Computed values

HgCd$_2$C$_3$N$_6$ in C2/m
functional: r²SCAN
remark: doubtful: the cell and its end members may not have kept one structure
ΔE$_{mix}$ vs. R-3m CdCN$_2$ and R-3m HgCN$_2$: -0.654 meV per atom